We ran r2SCAN+rVV10 on Y3InSe6 (Cmc2_1) and found that its energy separation ΔE to the next valence band is 0.20 eV.

When Pd2As2O7 (C2/m) is calculated with r2SCAN meta-GGA, the energy separation ΔE to the next valence band is 0.15 eV.